Na2HfSe3 (C2/m) by HSE06 => calculated energy gap 2.38 eV
Co3FeTb2 (R-3m, no. 166) by r2SCAN => crystal density 9.76 g cm⁻³, decomposition energy (negative if stable) 43 meV atom⁻¹, DOS at EF 0.52 per eV per atom
Rh2SnSb (Pmc21) by r2SCAN => incompressibility 145 GPa
Cu2GeS2Te2Zn (C2, no. 5), (111) slab by r²SCAN+rVV10 (remark: may be polar) => surface energy σ 0.57 J/m^2
Ni3Si2 (Cmcm, no. 63), beryllium at an interstitial site by r2SCAN => Eb of one added Be atom -0.36 eV, ΔV on adding one Be atom 5.5 Å3, M_tot(host cell + one Be atom) − M_tot(host cell) 0.00 μB
FeHf15N8 (Imm2, no. 44) by r2SCAN => total magnetic moment per atom 0.00 Bohr magnetons per atom
BaPdBi (P-6m2) by r2SCAN => formation energy from the elements -0.85 eV/atom
Na3SbTe3 (P213), neutral Te vacancy, Te-rich by r²SCAN+rVV10 => energy of formation 1.73 eV
Al4CoFe3 (P4/mmm, no. 123), double counting: fixed, kelvin: 600 by r²SCAN+DMFT at 600 K with a fixed double counting, paramagnetic => DMFT gap in the paramagnetic phase 0.0 eV
O5ScTi2 (C2/c, no. 15), (112) slab by r2SCAN => work function φ 3.95 eV
AgAs7In24Se24 (P1, no. 1) by r²SCAN+rVV10 => average volume per atom 28.9 Å³/atom
α-As2BaZn2, (012) slab by r²SCAN+rVV10 => surface energy σ 0.85 J/m^2
CaNb2O4 (Pbcm, no. 57), (010) slab by the study of adsorption in HSE06 (starting from r²SCAN's structures) (remark: at this coverage) => H adsorption energy (HSE06) 0.61 eV
Be2Te3Zn (Cc, no. 9) by r²SCAN, Reuss's bound at 300 K => bulk modulus (Reuss bound) at 300 K calculated with r²SCAN 53.7 GPa
K2Cu(C2H3O2N3)2·4H2O (P21/c) by r2SCAN => formation energy from the elements -0.82 eV/atom
NiOs2U (P4/mmm, no. 123) by r2SCAN => average volume per atom 15.3 Å³/atom